Calculated properties

CCSD(T)//ωB97X-D3(BJ) predicts that the gas-phase ion-pair formation e⁻ + Mg(tBu)Cl → Mg(tBu)⁺ + Cl⁻ + e⁻ (remark: not checked against measurements) has a thermochemical threshold at 0 K of 7.46 eV.
hybrid DFT (HSE06) gives near-interface Si dangling bond (back bonds: 2 N, 1 O) in Si2N2O on Si(001) (3.5 Å into the amorphous Si2N2O from interface 1, total charge +1, reaction: among the atoms of Si-H + H on an anion, a step that breaks O-H and forms H-H) (remark: one path at one site in one model; the H2 is bound to the site; not checked against measurements) an energy of the reaction's starting structure, taking an isolated uncharged dangling bond plus free H2 plus a hole at the silicon valence-band top as zero of -0.63 eV.
PBE0-D3(BJ)/SMD//B3LYP-D4 predicts that the aqueous cleavage of the Si-N bond of Si(CH3)2(NH2)-NHSiH3 (a cluster model of SiCN) by HF with H3O⁺ (3 further explicit waters, etchant at 1 mol/L, its parts already together, associative path) (remark: this method missed its lab check; in ωB97M-V/SMD it lies below a neighboring minimum, so is no barrier from that side) has a Gibbs energy ΔG of transition state 2 (transfer of hydrogen) relative to the infinitely separated reactants at 25 °C of -45.5 kJ/mol.
PBE0-D3(BJ)//ωB97X-D3(BJ) gives the gas-phase electron-impact reaction e + ClO3F → ClO2F⁺ + O + 2e with the cation as loosely bound fragments (remark: not checked against measurements) a thermochemical threshold at 0 K of 14.83 eV.